First-principles data

formula; symmetry; case; functional; net moment [μB per atom]
WVS2Se2; P3m1, #156; -1% biaxial strain in the (0001) plane; vdW-DF-cx; 0.13